First-principles data

WMoSe4 (space group P-6m2), Sc substituting for W, 1 in 4; SevenNet-0 (machine-learned potential) (remark: doubtful: it includes the strain energy of another functional's geometry); substitution energy E_sub -1.17 eV
NbMoV8Si6 (space group I-42m); vdW-DF2; formation enthalpy -0.28 eV/atom
orthorhombic Ga₄AlAs₅ (space group Imm2), neutral arsenic vacancy (V_As) (next to 1 Al and 3 Ga), 30-atom cell; GGA-PBEsol; average outward displacement of the defect's nearest neighbors -0.259 Å; maximum atomic displacement in the host lattice 0.577 Å
ferroelectric LiNbO3 (space group R3c), (11-20) surface, 7.7 Å film; GGA-PBEsol; EA 4.32 eV [measured: LiNbO3 (R3c): electron affinity = 1.5 eV]
rhombohedral InGaS₃(112̄0) surface (space group R3c), 6.4 Å film; HSE06@PBE; EA 4.77 eV
trigonal In₂PSb(112̄0) surface (space group P3m1), 6.7 Å film; r2SCAN meta-GGA; ionisation energy 5.23 eV
Zr2OsCu (space group P4/mmm), (110) surface, 6.9 Å film; GGA-PBE; surface formation energy 1.61 J m⁻²
rutile VO2 (space group P42/mnm), (100) surface, 11.3 Å film; r2SCAN meta-GGA; workfunction 5.98 eV [measured: VO2 (P21/c): work function = 4.81 eV]